[DFT (PBEsol)] tetragonal VRe7 (space group #123), in the unit cell of VW7: density of states within about 0.2 eV of the Fermi energy = 0.966 states/eV per atom, Hill-averaged shear modulus GH = 103.7 GPa, aggregate Young's modulus Y (VRH) = 276.2 GPa, elastic tensor component C11 = 430.4 GPa, elastic tensor component C12 = 157.2 GPa, elastic tensor component C13 = 232.7 GPa
[DFT (PBEsol)] monoclinic SrNiCuAu (space group #6), (100) plane strained biaxially by +0.5%: density of states within about 0.2 eV of the Fermi energy = 0.470 states/eV per atom, energy difference ΔE with respect to the unstrained lattice = 0.316 meV atom⁻¹, average in-plane stress (σxx + σyy)/2 (tensile > 0) = 0.537 GPa